First-principles data

With HSE06, we obtain for ordered CdSe₀.₅S₀.₅ (P4̄m2) (remark: doubtful: it includes the strain energy of another functional's geometry) an energy of mixing from CdS and CdSe in the F-43m structure of 6.091 meV/atom. With WC, we obtain for ordered CdSe₀.₂₅S₀.₇₅ (P4̄3m) (remark: doubtful: it includes the strain energy of another functional's geometry) an energy of mixing from CdS and CdSe in the F-43m structure of 4.416 meV/atom.